First-principles data

Er3Ru2Ge2Si [Cmcm, #63], (010) face by RPBE → ΔE_ads of undissociated N2 at the RPBE level -0.63 eV
Sr3As2S6 [C2/c, #15] by r²SCAN → energy of the next band above the CBM at the same k-point, relative to the CBM 0.23 eV, minimum splitting between the top two valence bands near the VBM 0.35 eV, minimum eigenvalue of the hole effective-mass tensor 0.40 m0, hole effective mass in the heaviest direction 2.74 m0, depth of the highest opposite-spin valence state below the valence band maximum 0.00 eV, energy separation between the highest and second-highest valence bands at the VBM k-point 0.47 eV
ZrCuGe [Pnma, #62] by r²SCAN → average volume per atom 16 Å³/atom
ZnBeSe2 [Pmn21, #31], (120) face by r²SCAN → surface energy σ 0.4 J/m2
AlTiPN4 [R3] by HSE06 → magnetization M 0.0 μ_B/atom
GaBAs2 [Pna21, #33] by r²SCAN → shear modulus 78 GPa, modulus of elasticity 185 GPa
Zn75In4Cr25N104 [P1], no spin by r²SCAN → enthalpy of formation -0.2 eV/atom
MgHf7O6N6 [Pa-3, #205] by r²SCAN, without spin-orbit coupling, at 300 K → conduction-band density of states effective mass 0.59 m0, valence-band DOS effective mass 3.67 m0
Co2IrPd6Pt [P4/mmm] by r²SCAN → enthalpy of formation 0.0 eV/atom
SrNdAlGeO6 [C2/c, #15] by r²SCAN (remark: 4f moments left out) → magnetization M 0.0 μ_B/atom
Zr12Si8SeS3 [P-1] by LDA → shear modulus 86 GPa, modulus of elasticity 218 GPa
WMo3 [Fm-3m, #225] by r²SCAN → elongation ratio of the Wulff shape 1, particle flatness (Wulff model) 1, surface area fraction of the dominant form on the equilibrium crystal shape 48 %, Wulff-shape surface energy Σγ_hkl A_hkl/ΣA_hkl 3.25 J/m2, 5 nm particle formation energy 0.392 eV/atom, sphericity of the Wulff shape 0.97
Al2CS [Pna21] by r²SCAN+rVV10 → magnetization M 0.0 μ_B/atom
BaMgO2 [Cmcm, #63] by HSE06 → calculated band gap 4.7 eV
cubic perovskite PbTiO3, (211) face by r²SCAN → surface energy σ 0.8 J/m2
CsTi2W5Bi [P4/nmm, #129] by r²SCAN+rVV10 → magnetization M 0.0 μ_B/atom
TiRe2 [I4/mmm, #139], (103) face by r²SCAN → surface energy σ 3.2 J/m2
GeSiTe2 [R3m, #160] by HSE06 → calculated band gap 0.4 eV
TmRh2P2 [I4/mmm, #139] by r²SCAN → enthalpy of formation -1.2 eV/atom
RuOsSi2 [Fm-3m, #225] by r²SCAN → ρ 11.53 g/cc, energy relative to competing phases 22 meV per atom, crystal binding energy relative to isolated atoms 6.44 eV/atom, density of states at the Fermi level 0.12 per eV per atom
Ti6Al2O [Fm-3m, #225], (100) face by r²SCAN → surface energy σ 2.0 J/m2
RbIn3Mo12Se5S7 [Pm, #6] by r²SCAN+rVV10 → enthalpy of formation -0.6 eV/atom
RbTaTeO6 [P2/c] by r²SCAN → lowest energy change on exchanging the positions of two dissimilar atoms 0.20 eV
Ag2Al2Te3Se [C2, #5] by a fit to the RPA's screening (on r²SCAN's bands) → screening wave vector 1.17 Å⁻¹
Mn8Sb15AsO33 [Pm, #6] by r²SCAN+U → average volume per atom 16 Å³/atom
Mg5PtV12O36 [P-1, #2], (1-10) face by r²SCAN → surface energy σ 0.8 J/m2
Co2N [Pbcn, #60] by r²SCAN → enthalpy of formation 0.2 eV/atom
CaIr2Al2 [I4/mmm] by r²SCAN → compression modulus 131 GPa
GaAlSe3 [Pnma], (100) surface by r²SCAN+rVV10 → surface energy σ 0.3 J/m2
CsAlSb4 [Pnma, #62], (102) face by r²SCAN (remark: perhaps lowered by a distortion) → surface energy σ 0.5 J/m2
BaMg2Bi2 [P-3m1] by r²SCANh → calculated band gap 1.4 eV
Sr2Ni2GeP [P21, #4], (001) face, spin polarisation off by r²SCAN → surface energy σ 1.1 J/m2